First-principles data

crystal	space group	theory	remark	energy given off on taking up solid Mg [eV per Mg atom]
Mg2 Pd2 Si1	No. 15	DFT (r2SCAN)	the crystal is unstable	0.39
Be2 Ni2 Ru1 Tm1	No. 65	DFT (r2SCAN)	the crystal is unstable	0.45
Cu2 O1 Th2 Ti2	No. 139	DFT (r2SCAN)	the crystal is unstable	1.45